| compound | symmetry | functional | remark | E_form [eV/atom] |
|---|---|---|---|---|
| Pd6Ge2S | P-62m | MS2 | doubtful: it includes the strain energy of another functional's geometry | -0.40 |
| AlGa2Zr | P4/mmm | DFT-HSE06 | - | -0.51 |
| HfCa2OS3 | Immm | DFT-HSE06 | - | -2.29 |
| Hf3Se | Cmcm | WC | doubtful: it includes the strain energy of another functional's geometry | -0.62 |